Compound & Space group & Functional & Remark & Heat of formation [eV per atom] \\
\hline
Ca2TiRh3 & R-3m & AM05 & doubtful: it includes the strain energy of another functional's geometry & -0.43 \\
tetragonal ordered ZnS0.2Te0.8 & I-4, No. 82 & rSCAN & - & -0.63 \\
hexagonal CdPd2 & P63/mmc, No. 194 & PBEsol & - & -0.27 \\
tetragonal AuMgBa6 & I4/mmm, No. 139 & vdW-DF-cx & doubtful: it includes the strain energy of another functional's geometry & -0.14 \\